Computed values

Q: What does MACE-MPA-0 (machine-learned potential) give for a neutral antimony vacancy in Rb3K2AgSb2 in R-3m (relative to the pure elements, supercell of 32 atoms)?
A: The formation energy is 2.28 eV.

Task: estimate the PBEsol+DMFT result for a (11-20) film of VO (about 9 Å thick, with Se for the outermost O).
Answer: maximum dynamically screened moment of a d shell in the paramagnetic state 0.475 μ_B, instantaneous d-shell moment (maximum over sites) 1.852 μ_B and QP mass enhancement 1.642

Q: What does PET-MAD-S 1.6+D3(BJ) (machine-learned potential) give for HfTiS4 in C2/m?
A: The Hill shear modulus is 26.62 GPa, the Young's modulus (Voigt–Reuss–Hill average) is 65.88 GPa and the Hill-averaged Poisson ratio is 0.237.

Task: estimate the PBEsol result for a (10-10) thin film of MgSc2SnO6 (film thickness ~9 Å, plane indexed on the ordered lattice).
Answer: E_vac − E_CBM 4.04 eV

Q: What does PBEsol give for the (001) surface of Fe2Pt2Ni5 in C2/m (6.2 Å film)?
A: The electronic DOS in a window of about ±0.2 eV centered on the Fermi energy is 1.060 states/eV per atom, the spin polarization near E_F is -66.86 % and the maximum local spin moment is 2.932 μ_B.

Task: estimate the PBEsol result for the neutral oxygen interstitial in MnCr2Se4 in Fd-3m (relative to the pure elements, supercell of 28 atoms).
Answer: formation energy -0.60 eV

Task: estimate the rMS-RPBEl result for the (010) surface plane of HgSnS in P21/m (11.9-Å-thick slab).
Answer: VBM depth below vacuum 4.06 eV

Q: What does HSE06 give for the (10-11) surface plane of D019 trititanium aluminide (16.8-Å-thick slab)?
A: The surface energy is 2.28 J m⁻².